[r²SCAN] a-In-Ga-O (cation ratio In:Ga = 1:2), O atom (bonded to 1 In and 2 Ga at 1.83 to 2.14 Å) (the higher in coupling of 2 such), quenched sample no. 8, free of defects (remark: such values missed their lab check; a learned potential made the glass): ¹⁷O quadrupole coupling C_Q (eQV_zz/h) = 5.84 MHz, η_Q = 0.36
[r²SCAN] amorphous In-Ga-Zn oxide (In:Ga:Zn = 1:3:2), O atom (bonded to 3 Ga at 1.86 to 1.92 Å), defect-free, quenched sample 6 (remark: such values missed their lab check; a learned potential made the glass): ¹⁷O quadrupole coupling C_Q (eQV_zz/h) = 4.71 MHz, η_Q = 0.26
[HSE06 on r2SCAN geometries] a-In-Ga-O (cation ratio In:Ga = 1:1), O atom (bonded to 3 In and 1 Ga; 3.07 Å from the defect) at an O vacancy holding one H (charge -1; as H on metal; the missing O was bonded to 2 In and 2 Ga; nearest metals Ga at 1.9 Å, In at 2.1 Å, In at 2.2 Å, Ga at 2.3 Å and Ga at 3.6 Å) (remark: such values missed their lab check; a learned potential made the glass; metals trap two of the electrons, and in HSE06 such forms are almost never as stable as charge +1; the sign means little, as η is near 1): ¹⁷O quadrupole coupling C_Q (eQV_zz/h) = 2.08 MHz
[LAK on r2SCAN geometries] amorphous Ga-Zn oxide (Ga:Zn = 1:1), O atom (bonded to 2 Ga and 1 Zn; 3.35 Å from the defect) at an O vacancy (charge 0; the missing O was bonded to 3 Ga; nearest metals Ga at 1.5 Å, Ga at 1.9 Å, Ga at 2.1 Å, Zn at 3.2 Å and Zn at 3.6 Å) (remark: such values missed their lab check; a learned potential made the glass; includes a lasting rearrangement of the glass): ¹⁷O quadrupole coupling C_Q (eQV_zz/h) = 4.03 MHz
[HSE06 on r2SCAN geometries] a-In–Ga–Zn–O with cation ratio In:Ga:Zn = 2:1:2, O atom (bonded to 1 In, 1 Ga and 1 Zn; 2.71 Å from the defect) at interstitial H (charge +1; as a hydroxyl; nearest metals Zn at 2.3 Å, Ga at 2.5 Å, Zn at 2.5 Å, In at 2.7 Å and Ga at 2.9 Å) (remark: such values missed their lab check; a learned potential made the glass): ¹⁷O quadrupole coupling C_Q (eQV_zz/h) = 4.89 MHz
[r²SCAN] a-In–Ga–Zn–O with cation ratio In:Ga:Zn = 1:2:1, O atom (bonded to 1 In and 2 Ga; 3.23 Å from the defect) at an O vacancy (charge 0; the missing O was bonded to 1 In, 1 Ga and 1 Zn; nearest metals Ga at 1.7 Å, Zn at 1.7 Å, In at 2.9 Å, Ga at 3.1 Å and Ga at 3.2 Å) (remark: such values missed their lab check; a learned potential made the glass; includes a lasting rearrangement of the glass): ¹⁷O quadrupole coupling C_Q (eQV_zz/h) = 6.68 MHz, η_Q = 0.15
[r²SCAN] amorphous Ga2O3, O atom (bonded to 3 Ga; 3.46 Å from the defect) (the higher in coupling of 2 such) at an O vacancy (charge +2; the missing O was bonded to 3 Ga; nearest metals Ga at 1.6 Å, Ga at 2.0 Å, Ga at 2.1 Å, Ga at 3.6 Å and Ga at 3.6 Å) (remark: such values missed their lab check; a learned potential made the glass; includes a lasting rearrangement of the glass): ¹⁷O quadrupole coupling C_Q (eQV_zz/h) = 6.42 MHz, η_Q = 0.32
[HSE06 on r2SCAN geometries] underdense amorphous InGaZnO4 of density 5.24 g/cm³, O atom (bonded to 2 Ga and 1 Zn; 2.81 Å from the defect) at an O vacancy with one H 4.2 Å away (charge -1; as H on metal; the missing O was bonded to 2 In and 1 Zn; the metals nearest to the vacant site are In at 1.6 Å, In at 1.8 Å, Zn at 2.2 Å, Zn at 2.6 Å and In at 3.4 Å) (remark: such values missed their lab check; a learned potential made the glass; metals trap two of the electrons, and in HSE06 such forms are almost never as stable as charge +1; the sign means little, as η is near 1): ¹⁷O quadrupole coupling C_Q (eQV_zz/h) = 4.47 MHz
[LAK on r2SCAN geometries] a-In–Ga–Zn–O with cation ratio In:Ga:Zn = 2:3:1, O atom (bonded to 1 In and 2 Ga; 2.81 Å from the defect) at an O vacancy holding two H (charge 0; as two H on metals; the missing O was bonded to 1 In and 2 Ga; nearest metals Ga at 1.8 Å, In at 2.2 Å, Ga at 2.4 Å, Ga at 3.4 Å and Ga at 3.8 Å) (remark: such values missed their lab check; a learned potential made the glass): ¹⁷O quadrupole coupling C_Q (eQV_zz/h) = 4.84 MHz
[LAK on r2SCAN geometries] amorphous Ga-Zn oxide (Ga:Zn = 2:1), O atom (bonded to 2 Ga and 2 Zn; 2.91 Å from the defect) at interstitial H (charge -1; as H on metal; nearest metals Ga at 1.6 Å, Zn at 1.9 Å, Ga at 3.0 Å, Ga at 3.3 Å and Ga at 3.6 Å) (remark: such values missed their lab check; a learned potential made the glass; usually not the lowest form at this charge; includes a lasting rearrangement of the glass): ¹⁷O quadrupole coupling C_Q (eQV_zz/h) = -3.81 MHz
[r²SCAN] a-In–Ga–Zn–O with cation ratio In:Ga:Zn = 3:2:1, O atom (bonded to 2 In, 1 Ga and 1 Zn at 1.88 to 2.24 Å), quenched sample no. 3, free of defects (remark: such values missed their lab check; a learned potential made the glass): ¹⁷O quadrupole coupling C_Q (eQV_zz/h) = -2.62 MHz, η_Q = 0.75
[HSE06 on r2SCAN geometries] amorphous In-Zn oxide (In:Zn = 5:1), O atom (bonded to 3 In and 1 Zn; 3.01 Å from the defect) at an O vacancy holding two H (charge 0; as two H on metals; the missing O was bonded to 2 In and 1 Zn; nearest metals Zn at 2.0 Å, In at 2.2 Å, In at 2.5 Å, Zn at 2.7 Å and In at 3.5 Å) (remark: such values missed their lab check; a learned potential made the glass; includes a lasting rearrangement of the glass): ¹⁷O quadrupole coupling C_Q (eQV_zz/h) = 3.99 MHz
[r²SCAN] a-In-Zn-O (cation ratio In:Zn = 1:2), O atom (bonded to 1 In and 4 Zn at 1.97 to 2.43 Å), quenched sample no. 7, free of defects (remark: such values missed their lab check; a learned potential made the glass): ¹⁷O quadrupole coupling C_Q (eQV_zz/h) = 2.56 MHz, η_Q = 0.46
[LAK on r2SCAN geometries] a-In-Ga-O (cation ratio In:Ga = 3:1), O atom (bonded to 3 In and 1 Ga; 3.84 Å from the defect) at interstitial H (charge -1; as a hydroxyl; nearest metals In at 2.4 Å, In at 2.6 Å, In at 2.8 Å, In at 2.8 Å and In at 3.5 Å) (remark: such values missed their lab check; a learned potential made the glass; it may ionize in a larger cell; metals trap two of the electrons, and in HSE06 such forms are almost never as stable as charge +1; includes a lasting rearrangement of the glass): ¹⁷O quadrupole coupling C_Q (eQV_zz/h) = 2.01 MHz
[HSE06 on r2SCAN geometries] a-In–Ga–Zn–O with cation ratio In:Ga:Zn = 5:1:6, O atom (bonded to 3 In and 1 Ga; 2.61 Å from the defect) at an O vacancy holding one H (charge -1; as H on metal; the missing O was bonded to 2 In and 1 Ga; nearest metals Ga at 1.6 Å, In at 1.7 Å, In at 2.4 Å, Zn at 3.3 Å and Zn at 3.7 Å) (remark: such values missed their lab check; a learned potential made the glass; it may ionize in a larger cell; metals trap two of the electrons, and in HSE06 such forms are almost never as stable as charge +1): ¹⁷O quadrupole coupling C_Q (eQV_zz/h) = -3.67 MHz
[r²SCAN] a-In–Ga–Zn–O with cation ratio In:Ga:Zn = 1:4:1, O atom (bonded to 2 Ga and 1 Zn; 3.06 Å from the defect) at an O vacancy (charge +2; the missing O was bonded to 1 In, 1 Ga and 1 Zn; nearest metals Zn at 2.2 Å, In at 2.4 Å, Ga at 2.7 Å, Ga at 3.2 Å and Ga at 3.8 Å) (remark: such values missed their lab check; a learned potential made the glass): ¹⁷O quadrupole coupling C_Q (eQV_zz/h) = 6.21 MHz, η_Q = 0.46
[HSE06 on r2SCAN geometries] a-In–Ga–Zn–O with cation ratio In:Ga:Zn = 4:1:1, O atom (bonded to 2 In and 1 Zn; to 2 In and 1 Ga without the defect; 1.54 Å from the defect) at an O vacancy (charge +2; the missing O was bonded to 2 In and 1 Zn; nearest metals Zn at 1.9 Å, In at 1.9 Å, In at 2.3 Å, In at 3.1 Å and In at 3.2 Å) (remark: such values missed their lab check; a learned potential made the glass; the sign means little, as η is near 1): ¹⁷O quadrupole coupling C_Q (eQV_zz/h) = 5.35 MHz
[r²SCAN] a-In-Zn-O (cation ratio In:Zn = 2:1), O atom (bonded to 3 In and 1 Zn at 2.05 to 2.20 Å), quenched sample no. 8, free of defects (remark: such values missed their lab check; a learned potential made the glass): ¹⁷O quadrupole coupling C_Q (eQV_zz/h) = -2.28 MHz, η_Q = 0.14
[r²SCAN] a-In–Ga–Zn–O with cation ratio In:Ga:Zn = 3:1:1, O atom (neighbours Zn at 1.91 Å (which has 4 O), Zn at 1.97 Å (3 O), In at 2.04 Å (4 O); 2.39 Å from the defect) at an O vacancy (charge 0; the missing O was bonded to 2 In and 2 Zn; nearest metals Zn at 1.6 Å, Zn at 1.8 Å, In at 1.8 Å, In at 2.5 Å and Zn at 3.7 Å) (remark: such values missed their lab check; a learned potential made the glass): ¹⁷O quadrupole coupling C_Q (eQV_zz/h) = 5.06 MHz, η_Q = 0.72
[LAK on r2SCAN geometries] amorphous Ga-Zn oxide (Ga:Zn = 5:1), O atom (bonded to 3 Ga; 3.79 Å from the defect) at an O vacancy (charge +2; the missing O was bonded to 3 Ga; nearest metals Ga at 2.0 Å, Ga at 2.1 Å, Ga at 2.7 Å, Ga at 2.9 Å and Ga at 3.3 Å) (remark: such values missed their lab check; a learned potential made the glass; includes a lasting rearrangement of the glass): ¹⁷O quadrupole coupling C_Q (eQV_zz/h) = -4.64 MHz
[HSE06 on r2SCAN geometries] a-In-Zn-O (cation ratio In:Zn = 1:1), O atom (bonded to 1 In and 2 Zn; 2.72 Å from the defect) at interstitial H (charge -1; as H on metal; nearest metals Zn at 1.6 Å, Zn at 1.7 Å, In at 3.3 Å, Zn at 3.5 Å and In at 3.6 Å) (remark: such values missed their lab check; a learned potential made the glass; usually not the lowest form at this charge; the sign means little, as η is near 1): ¹⁷O quadrupole coupling C_Q (eQV_zz/h) = 5.26 MHz
[r²SCAN] a-In–Ga–Zn–O with cation ratio In:Ga:Zn = 1:3:6, O atom (bonded to 4 Zn; 3.48 Å from the defect) at an O vacancy (charge +2; the missing O was bonded to 1 Ga and 3 Zn; nearest metals Zn at 2.0 Å, Zn at 2.5 Å, Zn at 2.8 Å, Zn at 2.8 Å and Ga at 3.0 Å) (remark: such values missed their lab check; a learned potential made the glass; includes a lasting rearrangement of the glass): ¹⁷O quadrupole coupling C_Q (eQV_zz/h) = -1.61 MHz, η_Q = 0.48
[LAK on r2SCAN geometries] a-Ga-Zn-O (cation ratio Ga:Zn = 1:5), O atom (bonded to 1 Ga and 3 Zn; 2.81 Å from the defect) at an O vacancy holding one H (charge +1; as H on metal; the missing O was bonded to 1 Ga and 2 Zn; nearest metals Ga at 1.8 Å, Zn at 1.9 Å, Zn at 2.4 Å, Zn at 3.3 Å and Zn at 3.6 Å) (remark: such values missed their lab check; a learned potential made the glass): ¹⁷O quadrupole coupling C_Q (eQV_zz/h) = 2.55 MHz
[LAK on r2SCAN geometries] a-In–Ga–Zn–O with cation ratio In:Ga:Zn = 10:1:1, O atom (bonded to 3 In and 1 Ga; to 4 In without the defect; 1.72 Å from the defect) at an O vacancy (charge +2; the missing O was bonded to 2 In and 1 Ga; nearest metals Ga at 1.3 Å, In at 2.4 Å, In at 2.5 Å, Zn at 2.9 Å and In at 3.3 Å) (remark: such values missed their lab check; a learned potential made the glass; includes a lasting rearrangement of the glass): ¹⁷O quadrupole coupling C_Q (eQV_zz/h) = 3.60 MHz
[LAK on r2SCAN geometries] a-In–Ga–Zn–O with cation ratio In:Ga:Zn = 2:1:3, O atom (bonded to 1 In and 3 Zn; 2.63 Å from the defect) at an O vacancy holding one H (charge +1; as H on metal; the missing O was bonded to 3 In and 1 Zn; nearest metals In at 2.0 Å, In at 2.1 Å, Zn at 2.5 Å, In at 2.6 Å and Zn at 3.2 Å) (remark: such values missed their lab check; a learned potential made the glass): ¹⁷O quadrupole coupling C_Q (eQV_zz/h) = 2.80 MHz
[r²SCAN] a-In–Ga–Zn–O with cation ratio In:Ga:Zn = 1:1:4, O atom (bonded to 1 In and 3 Zn at 1.96 to 2.17 Å), quenched sample no. 6, free of defects (remark: such values missed their lab check; a learned potential made the glass; the sign means little, as η is near 1): ¹⁷O quadrupole coupling C_Q (eQV_zz/h) = -2.39 MHz, η_Q = 0.94
[r²SCAN] a-In–Ga–Zn–O with cation ratio In:Ga:Zn = 1:1:2, O atom (bonded to 1 In, 1 Ga and 2 Zn at 1.85 to 2.23 Å), quenched sample no. 7, free of defects (remark: such values missed their lab check; a learned potential made the glass): ¹⁷O quadrupole coupling C_Q (eQV_zz/h) = -3.14 MHz, η_Q = 0.66
[r²SCAN] amorphous In-Ga oxide (In:Ga = 2:1), O atom (bonded to 2 In and 1 Ga; 3.71 Å from the defect) at an O vacancy holding one H (charge -1; as H on metal; the missing O was bonded to 3 In and 1 Ga; nearest metals In at 1.9 Å, Ga at 2.1 Å, In at 2.1 Å, In at 2.6 Å and In at 3.3 Å) (remark: such values missed their lab check; a learned potential made the glass; the structure isn't a minimum in HSE06; it may ionize in a larger cell; metals trap two of the electrons, and in HSE06 such forms are almost never as stable as charge +1): ¹⁷O quadrupole coupling C_Q (eQV_zz/h) = 5.24 MHz, η_Q = 0.39
[LAK on r2SCAN geometries] a-In-Zn-O (cation ratio In:Zn = 1:5), O atom (neighbours Zn at 1.98 Å (which has 4 O), In at 2.05 Å (4 O), In at 2.07 Å (5 O); 2.35 Å from the defect) at an O vacancy (charge +2; the missing O was bonded to 2 In and 2 Zn; nearest metals In at 2.4 Å, In at 2.5 Å, Zn at 2.6 Å, Zn at 2.6 Å and Zn at 3.4 Å) (remark: such values missed their lab check; a learned potential made the glass): ¹⁷O quadrupole coupling C_Q (eQV_zz/h) = 5.45 MHz, η_Q = 0.38
[HSE06 on r2SCAN geometries] a-Ga-Zn-O (cation ratio Ga:Zn = 1:2), O atom (bonded to 2 Ga and 1 Zn at 1.85 to 2.02 Å), quenched sample no. 5, free of defects (remark: such values missed their lab check; a learned potential made the glass): ¹⁷O quadrupole coupling C_Q (eQV_zz/h) = -4.38 MHz
[r²SCAN] a-In–Ga–Zn–O with cation ratio In:Ga:Zn = 4:2:3, O atom (bonded to 2 In, 1 Ga and 1 Zn; 3.55 Å from the defect) at an O vacancy with one H 2.2 Å away (charge -1; as H on metal; the missing O was bonded to 2 In and 2 Ga; the metals nearest to the vacant site are In at 1.5 Å, Zn at 1.7 Å, In at 2.3 Å, Ga at 2.8 Å and Ga at 3.7 Å) (remark: such values missed their lab check; a learned potential made the glass; metals trap two of the electrons, and in HSE06 such forms are almost never as stable as charge +1): ¹⁷O quadrupole coupling C_Q (eQV_zz/h) = 2.14 MHz, η_Q = 0.67